First-principles data

At the r2SCAN level, YZn4In in Cmmm shows a volume of 18.2 Å³/atom.
At the PBEsol level, Y₂MgSe₄ in I4̄ shows a volume of 32.0 Å³/atom.
At the MS1 level, SnRh₆Cr in P4/mmm shows a formation energy of -0.24 eV/atom.
According to HISS, hcp Co (uniaxial strain ∥ [11̄00]: -2.4%) has a theoretical band gap of 0.00 eV. Experiment gives unstrained Co (P63/mmc) a band gap of 0 eV (a metal, no gap).
At the SevenNet-l3i5 (machine-learned potential) level, Al₂B₃P₄As in R3m shows an elastic constant C44 of 46.38 GPa, a Poisson's ratio (Hill average) of 0.276, a Vickers hardness (empirical estimate) of 8.328 GPa, a longitudinal speed of sound in a polycrystal of 7.532 km/s, a transverse speed of sound in a polycrystal of 4.190 km/s and an elastic Debye temperature of 562.3 K.
According to HSE06, Cd₂RbCsSbAs in Amm2 has a formation energy of -0.47 eV/atom.
According to r2SCAN+D3(BJ), PtN₂O₂ in R3̄m (uniaxial strain ∥ [11̄00]: -1.2%) has an onset of strong absorption (10 per μm) of 2.610 eV, a reflectance at 589 nm of 19.78 %, a refractive index at 589 nm of 2.602, an extinction coefficient at 589 nm of 0.000, a refractive index at 193 nm of 1.853 and an extinction coefficient at 193 nm of 0.645.
At the HSE06 level, Nb₂ZnLaO₇Cl in P4/mmm shows a theoretical band gap of 3.00 eV.
According to HSE06, In₈AuAg₃ in I4/m (remark: doubtful: it includes the strain energy of another functional's geometry) has an energy relative to the P422 order of 0.666 meV/atom.
At the r2SCAN level, LaBiCu2O4 in P-3m1 (on the lattice of LaYCu2O4) shows an elastic constant C13 of 117.6 GPa, an elastic constant C33 of 241.7 GPa, an elastic constant C44 of 1.16 GPa and a Poisson's ratio (Hill average) of 0.451.
At the HSE06 level, perovskite BiSrO₃ shows an onset of strong absorption (10 per μm) of 2.048 eV, a reflectance at 589 nm of 38.91 %, a refractive index at 589 nm of 4.104, an extinction coefficient at 589 nm of 0.905, a refractive index at 193 nm of 2.300 and an extinction coefficient at 193 nm of 0.741.
According to HSE06+D3, C₆H₂F₄O₂ in P2₁/c (at p = 2 GPa) has a volume of 9.6 Å³/atom.
At the MACE-MPA-0+D3(BJ) (machine-learned potential) level, GaZn₂LiS₄ in I4̄2m shows a bulk modulus of 66 GPa.
At the r2SCAN level, Zr₃Se in Cmcm (in the unit cell of Ti₃Se) shows a theoretical band gap of 0.00 eV.
At the r2SCAN level, PbPd₅P in P4/mmm shows a density of states within about 0.2 eV of the Fermi level of 0.399 states/eV per atom.
At the PBEsol level, Ga₅NAs₃Bi in R3m shows a formation energy of -0.05 eV/atom.